DFT-HSE06 gives the (100) surface of CaPt2Ga2 (I4/mmm) (8.2 Å film) an electronic DOS in a window of about ±0.2 eV centered on the Fermi energy of 0.338 states/eV per atom.
PBEsol+U predicts that HoNiBi (F-43m, #216) has an electronic DOS in a window of about ±0.2 eV centered on the Fermi energy of 2.413 states/eV per atom, an average Fermi velocity of 1.183 10⁵ m/s, a DOS spin polarization near EF of -70.01 % and a maximum local spin moment of 3.376 μ_B.
DFT-HSE06 predicts that BaAgZn2 (R3m) has an electronic DOS in a window of about ±0.2 eV centered on the Fermi energy of 0.478 states/eV per atom and an average Fermi velocity of 6.563 10⁵ m/s.
DFT-HSE06 gives a (11-20)-oriented surface of BaIr2PdGa4 (R-3m, #166) (4.3 Å film) an electronic DOS in a window of about ±0.2 eV centered on the Fermi energy of 0.474 states/eV per atom.